{"formula": "a-HfO₂ functionalized with OH at 6.7 groups/nm²", "case": "surface Hf atom (bonded to 6 O, and to O of the adsorbate; 3.0 Å below the adsorbate-free surface's top heavy atom) beside the adsorbed product of the step O-H* + Ti(OiPr)4 → O-Ti(OiPr)3* + iPrOH, coverage 0.84 × 10¹⁴ cm⁻²", "xc": "r2SCAN+rVV10", "remark": "one small patch, and a learned potential made the glass; the product may have lower forms", "length of the shortest hafnium–oxygen bond [angstrom]": 2.06, "maximum bond distance r_max(Hf–O) [angstrom]": 2.26, "distance from surface Hf to the bonded O atom of the adsorbate [angstrom]": 2.16}
{"formula": "Br-doped 2H-WSe₂ (P63/mmc) with 1.56% of Se sites substituted (5.0×10²⁰ cm⁻³)", "case": "bulk layered structure, periodically repeated neutral impurities, r2SCAN+rVV10 lattice of the pure host, spin-orbit coupling not included", "xc": "r2SCAN on r2SCAN+rVV10 geometries", "remark": "not checked against measurements", "Fermi energy above the conduction band edge for jellium doping of the pure host to the same electron density [eV]": 0.133}
{"formula": "the aqueous oxidation of the Si-Ge bond of SiH(GeH3)(OH)-GeH3 (a cluster model of SiGe) by H2SO5", "case": "3 further explicit waters, etchant at 1 mol/L, its parts already together, multistep oxidation", "xc": "ωB97M-V/SMD//B3LYP-D4", "remark": "this method missed its lab check; probably too high, as this functional overestimates saddles with a long O-O bond", "electronic energy of the third transition state relative to the separated reactants (Si-O forms, Ge-O forms, Si-Ge breaks, O-O breaks and H transfer) [kJ/mol]": 44.1}
{"formula": "bare Ge(100), with buckled dimers (p(2×2))", "case": "C atom (in CH3; bonded to 3 H, and to Ge of the surface) of the adsorbed product of the step InMe3 → InMe2* + Me*, coverage 0.78 per nm²", "xc": "HSE06 ΔSCF on r2SCAN+rVV10 geometries", "remark": "not checked against measurements; the product may have lower forms", "C 1s core-level shift relative to C bonded to 3 H and In in gas-phase InMe3 [eV]": -0.80}
{"formula": "ligand redistribution WH₂(O)F₂(g) + SiH₄(g) → WH₃(O)F(g) + SiH₃F(g)", "xc": "transition-state theory with Eckart tunneling on r2SCAN-D4//ωB97X-D3(BJ) (ωB97X-V for some structures)", "remark": "not checked against measurements", "log10 of the bimolecular rate constant in cm³/(molecule·s) at 100 °C (high-pressure limit)": -19.0, "log10 of the bimolecular rate constant in cm³/(molecule·s) at 200 °C (high-pressure limit)": -17.8, "log10 of the bimolecular rate constant in cm³/(molecule·s) at 300 °C (high-pressure limit)": -17.0, "log10 of the bimolecular rate constant in cm³/(molecule·s) at 400 °C (high-pressure limit)": -16.5}
{"formula": "CH3O adsorbed on Mo(110) precovered with 1.1 PhMe per nm²", "case": "1.75 nm² cell", "xc": "rev-vdW-DF2", "adsorbate net charge from Bader charge analysis [e]": -0.64, "work function change upon adsorption, ΔΦ [eV]": -0.21, "top harmonic vibrational frequency of the adsorbed species [1/cm]": 3000}
{"formula": "α-cristobalite SiO2(101) with 4.9 single silanols per nm²", "case": "surface O atom (bonded to 2 Si, and to La of the adsorbate; 1.7 Å below the adsorbate-free surface's top heavy atom) beside the adsorbed product of the step O-La(C5H5)2* + O3 → O-La(C5H5)(C5H5O3)* (earlier: LaCp3 binds at O-H and loses Cp as CpH), coverage 0.61 per nm²", "xc": "r2SCAN ΔSCF on r2SCAN+rVV10 geometries", "remark": "its lab check passed, but had no case like this; the product may have lower forms", "O 1s binding energy (referenced to the vacuum level of the adsorbate-free surface, calibrated to one measured line) [eV]": 538.43, "O 1s chemical shift referenced to the substrate's own O 1s line [eV]": 0.45, "O 1s initial-state shift vs. the substrate line [eV]": 0.68, "final-state relaxation term in BE(O 1s) − BE(substrate O 1s) [eV]": -0.23}
{"formula": "surface-fluorinated bixbyite In₂O₃(111), 3.4 bridging F nm⁻²", "case": "recoil ejection of F from the surface, one run with a 6.572 eV kick on the outermost F, 2-fold F-In bonded to the surface, 25° from the outward normal at a random open azimuth, 1.78 nm² surface cell at 0 K", "xc": "r2SCAN molecular dynamics", "F kinetic energy perpendicular to the surface at 7.82 fs [eV]": 4.71, "F kinetic energy perpendicular to the surface at 15.06 fs [eV]": 3.58, "F kinetic energy perpendicular to the surface at 24.56 fs [eV]": 2.37, "F kinetic energy perpendicular to the surface at 35.47 fs [eV]": 1.57, "F kinetic energy perpendicular to the surface at 49.54 fs [eV]": 1.11, "F kinetic energy perpendicular to the surface at 64.84 fs [eV]": 0.90}
{"formula": "product complex (PC) for ZrH₂Cl₂ + H₂ → ZrH₃Cl + HCl (protolysis, gas phase)", "case": "singlet spin state", "xc": "PBE0-D3(BJ)//ωB97X-D3(BJ)", "remark": "not checked against measurements", "relative enthalpy at 298 K (vs. separated reactants) [kJ mol⁻¹]": 173.2}
{"formula": "orthorhombic Mo₂C", "sg": "No. 60", "case": "substitutional vanadium impurity at the Mo site, chemical potentials bounded by the elemental phases or spontaneous vacancy formation, competing compounds not considered", "xc": "optB86b-vdW on r2SCAN geometries", "remark": "not checked against measurements", "heat of solution of bulk vanadium at the Mo-rich limit [eV]": -0.65, "heat of solution of bulk vanadium at the C-rich limit [eV]": -0.93}
{"formula": "AlN", "case": "V_N-Ge_Al associate, total magnetic moment 1 μB for q = +1 and 0 μB for q = 0", "xc": "HISS", "mass-weighted displacement ΔQ between charge states +1 and 0 [amu^½ Å]": 1.72, "largest atomic displacement between the +1 and 0 charge states [angstrom]": 0.15}
{"formula": "a-SiC:H with 42 at.% H (modeled as Si₄₀C₄₄H₆₀)", "case": "reaction Si-C + CH3OH → Si-OCH3 + H-C of one molecule with one Si-C bond, minimum over the sampled bonds of this type", "xc": "rev-vdW-DF2 on r2SCAN+rVV10 geometries", "remark": "barely checked against measurements; the glass is a bond-switching model; probably about 0.2 eV too low, to judge by coupled cluster on molecules; the attacked bond doesn't fully break", "E_TS (vs. free gas + empty glass) [eV]": 1.07}